Calculated properties

Crystal	System	Theory	Remark	Result
bare Al(111) surface	ordered monolayer of the carboxylic acid C13H23F3O2 (R-COOH → RCOO* + ½ H2, R = 12,12,12-trifluorododecyl), molecular coverage 4.84 nm⁻², 1 per periodic cell	rev-vdW-DF2	this kind of calculation missed its lab check; such changes were mostly too negative; a thicker slab binds a little more weakly	work function difference (coated minus uncoated) -0.09 eV
bare Ir(111) surface	ordered monolayer of the alcohol C10H5F17O (R-OH → RO* + ½ H2, R = 1H,1H,2H,2H-perfluorodecyl), molecular coverage 2.62 nm⁻², 1 per periodic cell	BEEF-vdW on rev-vdW-DF2 geometries	this kind of calculation missed its lab check; such changes were mostly too negative	work function difference (coated minus uncoated) -0.18 eV
pristine (001) facet of monoclinic-phase HfO2	ordered monolayer of the carboxylic acid C12H25NO2 (R-COOH → RCOO* + H*, R = 11-aminoundecyl, H* on a surface anion), molecular coverage 2.53 nm⁻², 2 per periodic cell	optB88-vdW on rev-vdW-DF2 geometries	this kind of calculation missed its lab check; such changes were mostly too negative; the surface may rebuild to a lower form; includes a rearrangement of the surface	work function change upon coating (vacuum level shift, no band bending) -1.45 eV
bare Cu(100) surface	ordered monolayer of the carboxylic acid C13H23F3O2 (R-COOH → RCOO* + ½ H2, R = 12,12,12-trifluorododecyl), molecular coverage 3.94 nm⁻², 1 per periodic cell	r2SCAN+rVV10 on rev-vdW-DF2 geometries	this kind of calculation missed its lab check; such changes were mostly too negative	work function difference (coated minus uncoated) 0.34 eV
pristine (-111) facet of monoclinic-phase ZrO2	ordered monolayer of the carboxylic acid C7H5F9O2 (R-COOH → RCOO* + H*, R = 1H,1H,2H,2H-perfluorohexyl, H* on a surface anion), molecular coverage 2.25 nm⁻², 1 per periodic cell	optB88-vdW on rev-vdW-DF2 geometries	this kind of calculation missed its lab check; such changes were mostly too negative	work function change upon coating (vacuum level shift, no band bending) -0.68 eV
bare tetragonal SrTiO3(001), SrO-ended	ordered monolayer of the amine C12H27N (R-NH2 → RNH2*, R = dodecyl), molecular coverage 3.3 nm⁻², 1 per periodic cell	r2SCAN+rVV10 on rev-vdW-DF2 geometries	this kind of calculation missed its lab check; such changes were mostly too negative	work function change upon coating (vacuum level shift, no band bending) 0.27 eV
bare α-Al2O3(1-102)	ordered monolayer of the phosphonic acid C10H6F17O3P (R-PO(OH)2 → RPO3H* + H*, R = 1H,1H,2H,2H-perfluorodecyl, H* on a surface anion), 2.05 molecules per nm², 1 per cell	r2SCAN+rVV10 on rev-vdW-DF2 geometries	this kind of calculation missed its lab check; such changes were mostly too negative	work function change upon coating (vacuum level shift, no band bending) 0.65 eV
hexagonal La2O3, clean (0001) surface	ordered monolayer of the phosphonic acid C18H39O3P (R-PO(OH)2 → RPO3H* + H*, R = octadecyl, H* on a surface anion), molecular coverage 3.74 nm⁻², 2 per periodic cell	r2SCAN+rVV10 on rev-vdW-DF2 geometries	this kind of calculation missed its lab check; such changes were mostly too negative; protons moved, so the layer isn't quite the equation's product; includes a rearrangement of the surface	work function change upon coating (vacuum level shift, no band bending) 0.34 eV
bare Ni(111) surface	ordered monolayer of the amine C6H7N (R-NH2 → RNH2*, R = phenyl), molecular coverage 4.81 nm⁻², 2 per periodic cell	optB88-vdW on rev-vdW-DF2 geometries	this kind of calculation missed its lab check; such changes were mostly too negative; noisy by about 0.05 eV	work function difference (coated minus uncoated) -2.71 eV
bare Ta(110) surface	ordered monolayer of the amine C18H39N (R-NH2 → RNH2*, R = octadecyl), molecular coverage 3.72 nm⁻², 2 per periodic cell	rev-vdW-DF2	this kind of calculation missed its lab check; such changes were mostly too negative	work function difference (coated minus uncoated) -2.57 eV